HfMoWN3 (hafnium molybdenum tungsten nitride) (Imm2, #44), at 7.5 GPa by HSE06 hybrid DFT => density of states within about 0.2 eV of the Fermi level 0.356 states/eV per atom
Mn3FeB3C (Pm, #6), +0.8% biaxial strain in the (001) plane by HISS => density of states within about 0.2 eV of the Fermi level 0.183 states/eV per atom, spin polarisation near the Fermi level -7.86 %, largest spin moment on one atom 3.148 μB
LaMnIn5 intermetallic (P4/mmm, #123), +1% biaxial strain in the (100) plane by rMS-RPBEl => density of states within about 0.2 eV of the Fermi level 0.543 states/eV per atom, spin polarisation near the Fermi level -16.64 %, largest spin moment on one atom 3.409 μB
Eu3Sn2Se2Te3 (C2/m, #12), on the lattice of Cd3Sn2Se2Te3 by DFT (PBEsol) (remark: doubtful) => density of states within about 0.2 eV of the Fermi level 1.113 states/eV per atom